{"compound": "SiF₃-CH₂F cluster (modelling a low-k film, as deposited or after a plasma) undergoing H₃O⁺-assisted hydrolysis of its Si-C bond in water", "system": "associative attack at 1 molar etchant, with 3 more water molecules included explicitly", "method": "DLPNO-CCSD(T)/CBS//B3LYP-D4 plus ωB97M-V/SMD solvation", "remark": "this method missed its lab check; probably too high, as the hydronium must stay beside the bond", "complexation free energy at 25 °C (reactant complex minus separated reactants) [kJ mol⁻¹]": 37.5, "free energy of intermediate 1 (adduct) at 25 °C with respect to the separated reactants [kJ mol⁻¹]": 48.8, "Gibbs free energy change from the isolated reactants to the second transition state (involving 2 H transfers) at 25 °C [kJ mol⁻¹]": 64.3, "second-intermediate free energy referenced to the free reactants (adduct, 25 °C) [kJ mol⁻¹]": 60.6, "Gibbs energy of the third transition state relative to the separated reactants (Si-O forms, Si-C breaks and H transfer, 25 °C) [kJ/mol]": 184.7, "relative free energy of the product complex (PC) at 25 °C, with the sum of the isolated reactants set to zero [kJ mol⁻¹]": -70.7}
{"compound": "wet chemical oxidation of the Ge-Si bond in SiGe (cluster model GeH(OH)₂-SiH₃) by aqueous H₂SO₅", "system": "3 extra explicit H2O, preassociated etchant at 1 mol/L, multistep oxidation", "method": "PBE0-D3(BJ)/SMD//B3LYP-D4", "remark": "this method missed its lab check", "complexation free energy at 25 °C (reactant complex minus separated reactants) [kJ mol⁻¹]": -4.0, "Gibbs free energy of the first transition state (Si-O bond formation and 2 H transfers) relative to the separated reactants at 25 °C [kJ mol⁻¹]": 65.8, "free energy ΔG of the first reaction intermediate (scissile bond intact) relative to the separate reactants at 25 °C [kJ mol⁻¹]": 68.0, "Gibbs energy of the Ge–Si cleavage/H-transfer transition state TS2 at 25 °C relative to the reactants at infinite separation [kJ mol⁻¹]": 73.5, "ΔG(INT2) vs. separated reactants (bond broken, site left vacant, 25 °C) [kJ mol⁻¹]": 19.4, "Gibbs energy of the third transition state relative to the separated reactants (Ge-O forms, O-O breaks and 3 H transfers, 25 °C) [kJ/mol]": 51.4}
{"compound": "the aqueous oxidation of the Si-H bond of SiH2(SiH3)-H (a cluster model of silicon) by H2O2 with F⁻", "system": "3 further explicit waters, etchant at 1 mol/L, its parts already together, multistep oxidation", "method": "LC-ωPBE-D3(BJ)/SMD//B3LYP-D4", "remark": "this method missed its lab check", "complexation free energy at 25 °C (reactant complex minus separated reactants) [kJ mol⁻¹]": 24.1, "ΔG‡(TS1) vs. separated reactants (Si–F formation, 25 °C) [kJ mol⁻¹]": 58.5, "free energy of the adduct intermediate relative to the isolated reactants at 25 °C [kJ mol⁻¹]": 59.1, "Gibbs free energy of TS2 (H–O formation, Si–H and O–O cleavage, H transfer) relative to the separated reactants at 25 °C [kJ mol⁻¹]": 148.1, "relative free energy of the product complex (PC) at 25 °C, with the sum of the isolated reactants set to zero [kJ mol⁻¹]": -392.8}
{"compound": "the aqueous cleavage of the Si-O bond of Si(OH)3-OAs(OH)2 (a cluster model of arsenic-doped oxide) by two HF", "system": "3 further explicit waters, etchant at 1 mol/L, its parts already together, associative path", "method": "r2SCAN-D4/SMD//B3LYP-D4", "remark": "this method missed its lab check", "complexation free energy at 25 °C (reactant complex minus separated reactants) [kJ mol⁻¹]": 8.8, "ΔG‡(TS1) vs. separated reactants (Si–F formation, 25 °C) [kJ mol⁻¹]": 48.7, "free energy of intermediate 1 (adduct) at 25 °C with respect to the separated reactants [kJ mol⁻¹]": 15.1, "Gibbs free energy change from the isolated reactants to the second transition state (involving 2 H transfers) at 25 °C [kJ mol⁻¹]": 32.8, "second-intermediate free energy referenced to the free reactants (adduct, 25 °C) [kJ mol⁻¹]": 26.7, "G(TS3, Si-O breaking) − ΣG(isolated reactants) at 25 °C [kJ mol⁻¹]": 27.6}
{"compound": "splitting of Si(OH)₂F-OH at its Si-O bond by H₂F₃⁻ dissolved in water", "system": "associative attack at 1 molar etchant, with 3 more water molecules included explicitly", "method": "ωB97M-V/SMD//B3LYP-D4", "remark": "this method missed its lab check", "complexation free energy at 25 °C (reactant complex minus separated reactants) [kJ mol⁻¹]": 2.0, "ΔG‡(TS1) vs. separated reactants (Si–F formation, 25 °C) [kJ mol⁻¹]": 28.9, "free energy of intermediate 1 (adduct) at 25 °C with respect to the separated reactants [kJ mol⁻¹]": 2.9, "Gibbs free energy change from the isolated reactants to the second transition state (involving 3 H transfers) at 25 °C [kJ mol⁻¹]": 23.4, "second-intermediate free energy referenced to the free reactants (adduct, 25 °C) [kJ mol⁻¹]": 7.2, "G(TS3, Si-O breaking) − ΣG(isolated reactants) at 25 °C [kJ mol⁻¹]": 13.8}
{"compound": "aqueous-phase reaction of OH⁻ with Ge(GeH₃)(OH)₂-GeH₃ (Ge cluster model) that breaks the Ge-Ge bond", "system": "associative attack at 1 molar etchant, with 2 more water molecules included explicitly", "method": "r2SCAN-D4/SMD//B3LYP-D4", "remark": "this method missed its lab check", "complexation free energy at 25 °C (reactant complex minus separated reactants) [kJ mol⁻¹]": -9.1, "ΔG‡(TS1) vs. separated reactants (Ge–O formation, 25 °C) [kJ mol⁻¹]": 24.0, "free energy of intermediate 1 (adduct) at 25 °C with respect to the separated reactants [kJ mol⁻¹]": 15.3, "free energy of the Ge–Ge cleavage transition state TS2 at 25 °C relative to the reactants at infinite separation [kJ mol⁻¹]": 40.8, "Gibbs free energy of the second intermediate (bond cleaved, new group on the central atom) relative to the separated reactants at 25 °C [kJ mol⁻¹]": 37.0, "ΔG(TS3, H transfer) vs. separated reactants at 25 °C [kJ mol⁻¹]": 42.7}
{"compound": "the aqueous cleavage of the Ge-Si bond of Ge(SiH3)3-SiH3 (a cluster model of SiGe) by HF2⁻ with NH4⁺", "system": "3 further explicit waters, etchant at 1 mol/L, its parts already together, direct path with no adduct", "method": "r2SCAN-D4/SMD//B3LYP-D4", "remark": "this method missed its lab check", "complexation free energy at 25 °C (reactant complex minus separated reactants) [kJ mol⁻¹]": 29.5, "Gibbs energy of the transition state relative to the separated reactants (Ge-F forms, Si-F forms, Ge-Si breaks and H transfer, 25 °C) [kJ/mol]": 182.4, "relative free energy of the product complex (PC) at 25 °C, with the sum of the isolated reactants set to zero [kJ mol⁻¹]": 46.2}
{"compound": "silicon–silicon bond cleavage of SiH₃–SiH₃ by F⁻ in water, modelling silicon", "system": "associative attack at 1 molar etchant, with 2 more water molecules included explicitly", "method": "PBE0-D3(BJ)/SMD//B3LYP-D4", "remark": "this method missed its lab check", "complexation free energy at 25 °C (reactant complex minus separated reactants) [kJ mol⁻¹]": 32.2, "ΔG‡(TS1) vs. separated reactants (Si–F formation, 25 °C) [kJ mol⁻¹]": 47.3, "free energy of intermediate 1 (adduct) at 25 °C with respect to the separated reactants [kJ mol⁻¹]": 41.7, "Gibbs free energy of the second intermediate (bond cleaved, new group on the central atom) relative to the separated reactants at 25 °C [kJ mol⁻¹]": 83.2, "Gibbs free energy of intermediate 3 (bond cleaved, new group on the central atom) relative to the separated reactants at 25 °C [kJ mol⁻¹]": 77.4, "Gibbs free energy of the fourth transition state (H transfer) relative to the separated reactants at 25 °C [kJ mol⁻¹]": 72.8}
{"compound": "reaction of H₃O⁺(aq) with the SiCN model cluster SiF₃-NHCH₃ that hydrolyzes the Si–N bond", "system": "associative attack at 1 molar etchant, with 3 more water molecules included explicitly", "method": "r2SCAN-D4/SMD//B3LYP-D4", "remark": "this method missed its lab check; probably too high, as the hydronium must stay beside the bond", "complexation free energy at 25 °C (reactant complex minus separated reactants) [kJ mol⁻¹]": 34.3, "ΔG‡(TS1) vs. separated reactants (Si–O formation, 25 °C) [kJ mol⁻¹]": 42.5, "free energy of intermediate 1 (adduct) at 25 °C with respect to the separated reactants [kJ mol⁻¹]": -26.3, "G(TS2) − G(separated reactants) for H transfer at 25 °C [kJ mol⁻¹]": -29.3, "second-intermediate free energy referenced to the free reactants (adduct, 25 °C) [kJ mol⁻¹]": -39.7, "free energy of the third transition state (Si-N bond breaking with hydrogen transfer) with respect to the isolated reactants at 25 °C [kJ mol⁻¹]": 12.2}
{"compound": "Si-H cleavage reaction between the HF₂⁻ anion and SiGe in aqueous media (cluster model: SiH(GeH₃)(OH)-H)", "system": "associative attack at 1 molar etchant, with 3 more water molecules included explicitly", "method": "PBE0-D3(BJ)/SMD//B3LYP-D4", "remark": "this method missed its lab check", "complexation free energy at 25 °C (reactant complex minus separated reactants) [kJ mol⁻¹]": 18.3, "ΔG‡(TS1) vs. separated reactants (Si–F formation, 25 °C) [kJ mol⁻¹]": 59.0, "free energy of the adduct intermediate relative to the isolated reactants at 25 °C [kJ mol⁻¹]": 33.0, "Gibbs free energy ΔG at 25 °C of the second transition state, in which the Si–H bond breaks and hydrogen is transferred, referenced to infinitely separated reactants [kJ mol⁻¹]": 52.1, "relative free energy of the product complex (PC) at 25 °C, with the sum of the isolated reactants set to zero [kJ mol⁻¹]": -69.7}
{"compound": "the aqueous cleavage of the Si-N bond of Si(NH2)F2-N(SiH3)2 (a cluster model of silicon nitride) by F⁻ with NH4⁺", "system": "3 further explicit waters, etchant at 1 mol/L, its parts already together, associative path", "method": "PBE0-D3(BJ)/SMD//B3LYP-D4", "remark": "this method missed its lab check", "complexation free energy at 25 °C (reactant complex minus separated reactants) [kJ mol⁻¹]": 23.0, "free energy of intermediate 1 (adduct) at 25 °C with respect to the separated reactants [kJ mol⁻¹]": -6.9, "G(TS2) − G(separated reactants) for H transfer at 25 °C [kJ mol⁻¹]": -0.2, "second-intermediate free energy referenced to the free reactants (adduct, 25 °C) [kJ mol⁻¹]": -4.6, "Gibbs free energy of TS3 (Si–O bond formation with H transfer) relative to the separated reactants at 25 °C [kJ mol⁻¹]": 16.8, "Gibbs free energy change for forming the third intermediate (adduct) from the isolated reactants at 25 °C [kJ mol⁻¹]": -36.7}
{"compound": "Si–O bond cleavage in Si(OSiH₃)(OH)F-OSiH₃ (a cluster model of SiO₂) by H₃PO₄ together with H₃O⁺ in aqueous solution", "system": "associative reaction path, 1 M etchant as a preformed complex, 3 added explicit waters", "method": "ωB97M-V/C-PCM//B3LYP-D4", "remark": "this method missed its lab check", "complexation free energy at 25 °C (reactant complex minus separated reactants) [kJ mol⁻¹]": 49.0, "ΔG‡(TS1) vs. separated reactants (Si–O formation, 25 °C) [kJ mol⁻¹]": 59.4, "free energy of intermediate 1 (adduct) at 25 °C with respect to the separated reactants [kJ mol⁻¹]": 64.1, "G(TS2) − G(separated reactants) for H transfer at 25 °C [kJ mol⁻¹]": 86.4, "second-intermediate free energy referenced to the free reactants (adduct, 25 °C) [kJ mol⁻¹]": 74.4, "relative free energy of the product complex (PC) at 25 °C, with the sum of the isolated reactants set to zero [kJ mol⁻¹]": 52.0}
{"compound": "the aqueous cleavage of the Si-Si bond of SiH(SiH3)2-SiH3 (a cluster model of silicon) by HF2⁻", "system": "1 further explicit water, etchant at 1 mol/L, associative path", "method": "ωB97M-V/SMD//B3LYP-D4", "remark": "this method missed its lab check; with so few waters the separated reactants lie too high, so the etchant seems too reactive", "complexation free energy at 25 °C (reactant complex minus separated reactants) [kJ mol⁻¹]": 32.0, "ΔG‡(TS1) vs. separated reactants (Si–F formation, 25 °C) [kJ mol⁻¹]": 67.9, "free energy of intermediate 1 (adduct) at 25 °C with respect to the separated reactants [kJ mol⁻¹]": 63.5, "Gibbs free energy of the second intermediate (bond cleaved, new group on the central atom) relative to the separated reactants at 25 °C [kJ mol⁻¹]": 97.9, "relative free energy of the product complex (PC) at 25 °C, with the sum of the isolated reactants set to zero [kJ mol⁻¹]": -55.7}
{"compound": "Ge-H bond oxidation by H₂O₂ in water (SiGe cluster model Ge(SiH₃)₂(OH)-H)", "system": "microsolvated by 3 additional H2O, c(etchant) = 1 mol/L, oxidation in multiple steps", "method": "LC-ωPBE-D3(BJ)/SMD//B3LYP-D4", "remark": "this method missed its lab check", "complexation free energy at 25 °C (reactant complex minus separated reactants) [kJ mol⁻¹]": 21.0, "Gibbs free energy of the first transition state (Ge-O bond formation and 3 H transfers) relative to the separated reactants at 25 °C [kJ mol⁻¹]": 103.3, "free energy of the adduct intermediate relative to the isolated reactants at 25 °C [kJ mol⁻¹]": 93.7, "G(TS2) − G(separated reactants) at 25 °C (TS2: H–O formation, Ge–H and O–O cleavage) [kJ mol⁻¹]": 173.7, "relative free energy of the product complex (PC) at 25 °C, with the sum of the isolated reactants set to zero [kJ mol⁻¹]": -363.2}
{"compound": "aqueous-phase reaction of HF₂⁻ with GeH₂(GeH₃)-GeH₃ (Ge cluster model) that breaks the Ge-Ge bond", "system": "no further explicit waters, etchant at 1 mol/L, direct path with no adduct", "method": "ωB97M-V/SMD//B3LYP-D4", "remark": "this method missed its lab check; with so few waters the separated reactants lie too high, so the etchant seems too reactive", "complexation free energy at 25 °C (reactant complex minus separated reactants) [kJ mol⁻¹]": 24.8, "free energy of TS1 (forming Ge-F, breaking Ge-Ge) relative to isolated reactants at 25 °C [kJ mol⁻¹]": 131.8, "ΔG of the intermediate vs. separated reactants (bond broken, new group bound to the center, 25 °C) [kJ mol⁻¹]": 120.6, "G(TS2) − G(separated reactants) for H transfer at 25 °C [kJ mol⁻¹]": 124.6, "relative free energy of the product complex (PC) at 25 °C, with the sum of the isolated reactants set to zero [kJ mol⁻¹]": 29.5}
{"compound": "neutral aqueous hydrolysis of SiH(SiH₃)F-H (a molecular model of silicon) at the Si–H bond", "system": "in neat water with 3 additional explicit waters, associative route", "method": "DLPNO-CCSD(T)/CBS//B3LYP-D4 plus ωB97M-V/SMD solvation", "remark": "this method missed its lab check", "complexation free energy at 25 °C (reactant complex minus separated reactants) [kJ mol⁻¹]": 22.3, "free energy of the adduct intermediate relative to the isolated reactants at 25 °C [kJ mol⁻¹]": 81.8, "Gibbs free energy ΔG at 25 °C of the second transition state, in which the Si–H bond breaks and hydrogen is transferred, referenced to infinitely separated reactants [kJ mol⁻¹]": 84.2, "relative free energy of the product complex (PC) at 25 °C, with the sum of the isolated reactants set to zero [kJ mol⁻¹]": -66.6}